Calculations on interstitial nitrogen just below the molybdenum (100) surface (8 N* per cell, areal density 10.1 nm⁻², weakest-binding one moved to its minimum-energy site in the first 2.15 Å under the surface, other N* staying adsorbed) with RPBE on rescaled rev-vdW-DF2 geometries (remark: the same calculation in rev-vdW-DF2 missed its lab check on pure metals) yield an energy difference ΔE with respect to N at the surface adsorption site of 1.26 eV. With PBEsol, we obtain for the open step along [11-2] on the (111) surface of Pt (space group Fm-3m) (unreconstructed, one layer high, from the vicinal (354) surface with terraces 11.1 Å wide) (remark: such dipoles came out smaller than the few measured ones) a step-induced dipole moment μ per edge repeat (μ > 0 lowers the work function) of 0.235 D. Calculations on a surface Hf atom (bonded to 6 O, and to N of the adsorbate; 1.8 Å below the adsorbate-free surface's top heavy atom; one of 2 alike) beside the adsorbed product of the step O-Zr(NMe2)3* + H2O → O-Zr(NMe2)2(OH)* + HNMe2 (earlier: Zr(NMe2)4 binds at O-H and loses NMe2 as HNMe2) on hydroxylated m-HfO2(-111) with terminal and bridging OH coverages of 2.3 and 2.3 nm⁻² (coverage = 0.76/nm2) with HSE06 ΔSCF on r2SCAN+rVV10 geometries (remark: its lab check passed, but had no case like this; the product may have lower forms; less sure for a transition metal in a compound) yield an EB(Hf 4f7/2) − EB(substrate Hf 4f7/2) of 0.03 eV. With DD-RSH-CAM, we obtain for the point defect W_{i} in Al7BN8 (space group Cm, no. 8) (alloy with an ordered atomic arrangement) (remark: this charge state isn't settled) a r_min(W–B), charge state q = -2 of 1.88 angstrom and a r_min(W–B), charge state q = -3 of 1.90 angstrom. With r2SCAN, we obtain for a Ga atom (bonded to 4 O; 3.39 Å from the defect) at an O vacancy holding one H (charge +1; as H on metal; the missing O was bonded to 1 Ga and 3 Zn; nearest metals Ga at 1.8 Å, Zn at 2.1 Å, Zn at 2.4 Å, Zn at 2.5 Å and In at 3.2 Å) in non-crystalline In–Ga–Zn oxide with [In]:[Ga]:[Zn] = 3:2:1 (remark: such values missed their lab check; a learned potential made the glass) a ⁷¹Ga QCC (C_Q) of 21.6 MHz and an electric field gradient asymmetry parameter of 0.47. With DD-PBE0 on HSE06 geometries, we obtain for the point defect Fe_{i} in germanium (Ge) (at the measured lattice, charge +1, spin 3/2, about C3v symmetry, nucleus: Ge with 4 Ge at 2.45 to 2.52 Å and 1 Fe at 2.52 Å, 2.52 Å from the atom with the most spin, mean of 3 alike) a ∫(ρ↑ − ρ↓) dV over the atom's Voronoi cell of 0.029 electrons. With rev-vdW-DF2//r2SCAN+rVV10, we obtain for the reaction O-H* + Si2Cl6 → O-Si(SiCl3)Cl2* + HCl (first ligand exchange; SiCl3 = trichlorosilyl) on OH- and H-covered GaAs(110), each outermost Ga bearing one OH and each outermost As one H (periodic surface cell, 1.35 nm²) (remark: r2SCAN+rVV10 missed its lab check on barriers; a lower path may exist) an Ea from the adsorbed state of 0.10 eV, a ΔE‡ measured from the infinitely separated reactants of -0.38 eV, an Ea,rev (from adsorbed products) of 0.62 eV and an overall reaction barrier, maximum energy rise from any state to a subsequent state, including product desorption of 0.21 eV. Calculations on the H_{i}-Ga_{Si} associate in zincblende SiGe (atomically ordered alloy, net magnetization 1 μB/cell (q = -1), 0 μB/cell (q = -2), metastable structure at q = -1) with r2SCAN (remark: one charge is never the lowest (negative U); the pair isn't bound at some charges; depends on the cell's size; this method missed its lab check) yield a (-/2-) defect level above the top of the valence band of 0.30 eV and a (-/2-) defect level below the bottom of the conduction band of 0.47 eV. Calculations on the reaction SiIN(C(CH3)(NCH(CH3)2))(CH(CH3)2)* → SiN(C(CH3)(NCH(CH3)2))(CH(CH3)2)* + I* on Ni/Si-terminated NiSi(010) (axes b < a < c) with harmonic transition-state theory on rev-vdW-DF2 (remark: this method missed its lab check on barriers; the surface itself rearranges) yield a log10 of the reverse rate constant in s⁻¹ at 300 °C, per site at unit coverages of 6.1. With r2SCAN, we obtain for Mg on Ga's site next to S on O's site in β-Ga2O3 (space group C2/m) (charge +3, at a 6-fold site of Ga and a 3-fold site of O, C1 symmetry, atom: the defect's S, with 2 O, 1 Ga and 1 Mg as neighbours) an Einstein frequency along the stiffest axis (all other atoms fixed) of 550 cm^-1, a middle principal Einstein frequency of the atom with the rest of the lattice held fixed of 520 cm^-1 and an Einstein-oscillator wavenumber ν̃_E for one atom vibrating along its axis of smallest force constant in an otherwise rigid lattice of 397 cm^-1. Calculations on the etch step *RuO3 + *O → RuO4(g) (the Ru is an adatom, and takes O from the terrace) on (0001) surface of ruthenium carrying 4.0 O per nm² on the terrace (1.01 nm^2 surface supercell) with r2SCAN+rVV10 (remark: not checked against measurements) yield a ΔE_rxn with the product adsorbed in its lowest-energy form found of 0.58 eV. With rev-vdW-DF2, we obtain for a bilayer of SnSSe (Se-Sn-S from the bottom) on SnSSe (S-Sn-Se from the bottom) sliding from AbC AcB to AbC BaC stacking (stacking listed bottom to top, anions in uppercase) (remark: not checked against measurements; sensitive to the choice of valence shells) a binding energy per area between adjacent layers of 18.23 meV/Å^2, an energy barrier to lateral sliding of the layers of 21.42 meV per unit cell, a lateral sliding barrier divided by the in-plane cell area of 1.751 meV/Å^2 and a maximum interlayer shear stress of 407 MPa. Calculations on an O atom (bonded to 1 In, 1 Ga and 1 Zn; 3.27 Å from the defect) at an O vacancy holding one H (charge -1; as H on metal; the missing O was bonded to 1 In, 1 Ga and 2 Zn; nearest metals Ga at 1.7 Å, Zn at 1.9 Å, Zn at 1.9 Å, In at 2.6 Å and Ga at 3.2 Å) in non-crystalline In–Ga–Zn oxide with [In]:[Ga]:[Zn] = 4:2:3 with r2SCAN (remark: not checked against measurements; a learned potential made the glass; metals trap two of the electrons, and in HSE06 such forms are almost never as stable as charge +1; without the cell's charged background, about 0.2 eV higher per unit of positive charge; with the core hole its sign may differ) yield a ΔEB(O 1s, initial state) with respect to the pristine-film O average of -0.08 eV and an initial-state O 1s core-level binding energy shift relative to the same atom in the defect-free structure of -0.12 eV. Calculations on a free-standing 0.68 nm thick (112) film of NbAs (space group I41md) (6 atomic layers, unlike faces with the top one Nb-terminated, with 3.2 N atoms/nm² adsorbed in an ordered layer on the top face) with r2SCAN (remark: magnetic here, unlike the bulk, perhaps spuriously; functionals differ widely on its moments) yield a DOS at EF per conductor atom of 0.236 states/(eV atom). With LAK on r2SCAN geometries, we obtain for Zn2SnO4 (P4122) doped with 1.5×10^21 cm^-3 Al on Zn sites (6.25% substitution) (neutral impurity under periodic boundary conditions, site surrounded by 6 O, site-symmetry group 2, cell held at the undoped r2SCAN lattice, without spin-orbit coupling) (remark: not checked against measurements) a no. of mobile electrons per dopant atom of 1. Calculations on ZrCl4 + BBr3 → ZrBrCl3 + BBr2Cl (gas-phase ligand exchange) with ωB97X-D3(BJ) yield a new Zr–Br bond length in the first product of 2.46 angstrom, a Zr-Br Mayer BO (bond formed, product 1) of 1.12, a Hirshfeld stockholder charge on the first product's zirconium atom of 0.60 e, a length of the new boron–chlorine bond in the second reaction product of 1.73 angstrom, a B-Cl Mayer BO (bond formed, product 2) of 1.36 and a charge on the boron centre in the second product by Hirshfeld partitioning of 0.11 e. Calculations on Mo(CO)5* → Mo(CO)4* + CO* on Si-terminated Mo5Si3(110) with rev-vdW-DF2 yield a breaking Mo-C bond distance at the TS of 3.82 angstrom, a magnitude of the imaginary frequency at the transition state in the rigid-slab approximation of 11 cm^-1, a net Bader charge on the adsorbate in the activated complex of -0.51 e and a ZPE difference between transition state and initial state of -0.01 eV. Calculations on one impact of a neutral 5 eV Cl atom on clean TiN(100) surface (normal incidence, impact line 1.08 Å from a top N atom and 1.12 Å from a Ti atom 0.2 Å below the top, slab at 0 K) with r2SCAN molecular dynamics (remark: not checked against measurements; one trajectory, not a mean) yield an energy along the normal that the reflected Cl lacks to escape of 2.24 eV and a lateral kinetic energy of the reflected Cl (as it comes clear) of 1.04 eV. With r2SCAN, we obtain for an O atom (bonded to 1 In and 3 Zn; 2.81 Å from the defect) at interstitial H (charge -1; as H on metal; nearest metals Zn at 1.6 Å, Zn at 1.7 Å, Ga at 2.5 Å, Zn at 2.5 Å and Ga at 3.0 Å) in non-crystalline In–Ga–Zn oxide with [In]:[Ga]:[Zn] = 2:1:3 (remark: not checked against measurements; a learned potential made the glass; usually not the lowest form at this charge; without the cell's charged background, about 0.2 eV higher per unit of positive charge; with the core hole its sign may differ) a ΔEB(O 1s, initial state) with respect to the pristine-film O average of -0.32 eV and an initial-state O 1s core-level binding energy shift relative to the same atom in the defect-free structure of -0.20 eV. Calculations on Hf on Y's site next to Si on Y's site in cubic Y2O3 (space group Ia-3) (charge -2, on the Y site with 6 O at 2.25 to 2.33 Å and the Y site with 6 O at 2.28 Å, atom: Hf with 6 O at 1.95 to 2.23 Å, part of the defect) with r2SCAN yield a net Bader charge on Hf in the ground state of 2.58 e. With HSE06-D3(BJ)//r2SCAN+rVV10, we obtain for the etch step (*N)2SiF2 + H(g) → (*N)SiF2• + *NH (H• breaking the Si-N back bond, from the N side; once the site has reacted with 1 HF) on amorphous Si3N4 surface with 4.3 F/nm² and 4.3 NH/nm² (initial bond lengths of one Si at the site: Si–F 1.58, 1.58 Å and Si–N 1.72, 1.74 Å, 1.74 Å bond cleaved, 1.16 nm² cell) (remark: not checked against measurements; one patch of a glass that a learned potential made; one site of one small amorphous model; the surface is metastable, as it has a lower form) a reactant adsorption energy (negative if bound) of -0.07 eV and a relative energy of the product at the best site found (separated reactants as zero) of -0.43 eV. Calculations on the Sn_{Si}-P_{Si} associate in alpha-quartz silicon dioxide (space group P3_221, no. 154) (spin-polarized, total moment 1 μB at charge state 0 and 0 μB at charge state -1, not the lowest-energy structure but a metastable one at charge state 0) with HISS (remark: one vibration describes it poorly; such barriers missed their lab check, and real ones can be far lower) yield a classical barrier for electron capture at charge state 0 (configuration-coordinate diagram) of 0.53 eV, a Marcus activation energy for electron capture by the defect in charge state 0 of 0.21 eV and a hole capture barrier from Marcus theory (initial charge state -1) of 2.16 eV. Calculations on an ordered alloy with boron at a site fraction x = 1/8 on the aluminum sublattice of aluminum nitride (AlN) (space group P6_3mc, no. 186) (B4 parent lattice, cell formula Al7BN8, cell symmetry P3m1, total charge 0) with r2SCAN (remark: good to about 1 Å³) yield a volume difference from the pure host crystal per boron atom of -9.6 Å^3. Calculations on SiBr2(CH3)2 + Al(CH3)3 → SiBr(CH3)3 + Al(CH3)2Br (gas-phase ligand exchange) with PW6B95-D3(BJ)//ωB97X-D3(BJ) (remark: not checked against measurements) yield an enthalpy change from reactants to products at 298 K of -79.3 kJ/mol.